1. TaN (tantalum mononitride) (space group P-6m2), WC-type phase, biaxial tension in (11-20), ε_xx = ε_yy, σ_zz = 0, z normal to the plane: DFT-r2SCAN interatomic distance of the most elongated Ta-N neighbor pair at 0% applied biaxial strain 2.226 angstrom, interatomic distance of the most elongated Ta-N neighbor pair at 0.8% applied biaxial strain 2.242 angstrom, interatomic distance of the most elongated Ta-N neighbor pair at 2% applied biaxial strain 2.270 angstrom, interatomic distance of the most elongated Ta-N neighbor pair at 4% applied biaxial strain 2.321 angstrom, interatomic distance of the most elongated Ta-N neighbor pair at 6% applied biaxial strain 2.378 angstrom, interatomic distance of the most elongated Ta-N neighbor pair at 8% applied biaxial strain 2.449 angstrom